Calculated properties

formula  symmetry  case  expt.  functional  result
yttrium scandium aluminum oxide (Y$_2$ScAlO)  P4/mmm  (100)-oriented surface  -  DFT-r2SCAN  γ$_{surf}$ 1.1 J/m2
beryllium nitride (Be$_3$N$_2$)  R3m  -  -  r²SCAN+rVV10  net spin moment 0.0 μB per atom
CrB-type MnB  -  -  MnB (Pnma): formation enthalpy -75.3 kJ/mol (298 K)  DFT-r2SCAN  ΔE$_f$ -0.5 eV/atom
Cs2Pd3Te4  Fmmm  -  -  DFT-HSE06  mean atomic volume 35 Å3/atom